DFT results

Crystal  Symmetry  Case  experiment  Functional  Result
RbCrS2O8  P-3  -  -  MACE-MPA-0 (machine-learned potential)  B0 31 GPa
rhombohedral MgHg2ZnSe4  R3m, no. 160  -  -  SCAN+rVV10  E_form -0.6 eV per atom
monoclinic BiO2  C2/c, no. 15  ε_biax = +1.5% in the (100) plane  unstrained BiO2 (monoclinic, C2/c): optical gap = 2.0 eV (powder, UV-Vis diffuse reflectance)  HSE06  calculated electronic band gap 2.2 eV
MgHg4S5  P3m1  P3m1 order with 10% unlike pairs  -  SOGGA11-X  calculated electronic band gap 2.5 eV
monoclinic SnSi4O9  C2, no. 5  at a pressure of 4.5 GPa  -  PBEsol  directional harmonic mean hole mass ⟨1/mh*⟩⁻¹ 2.574 mₑ
tetragonal Cs3TaSe4  I-42m, no. 121  at a pressure of 1.5 GPa  -  HSE06  me* 0.81 mₑ
trigonal AuNi2InSn4  P-3m1, no. 164  -  -  r2SCAN  volume 21 Å³ per atom
hexagonal TiC  P-6m2, no. 187  -  TiC (face-centred cubic, Fm-3m): density = 4.93 g/cm³ (298 K)  r2SCAN  mass density 4.606 g/cm3; average nearest-neighbour interatomic distance 2.213 Å; cell length a 3.043 Å; unit-cell edge length c 2.691 Å; min. NN distance for Ti 2.213 Å
trigonal AuAgPd2In2  P3m1, no. 156  ε_biax = +1% in the (0001) plane  -  r2SCAN  calculated electronic band gap 0.0 eV
rhombohedral ErAlB2O6  R-3, no. 148  -  -  SevenNet-0 (machine-learned potential)  E_form -3.0 eV per atom
orthorhombic Sc4CSeS2  Cmme, no. 67  -  -  PET-OMAD-S (machine-learned potential)  B0 105 GPa
HfZr2Se6  P-31c  -  -  SG4  me* 0.44 mₑ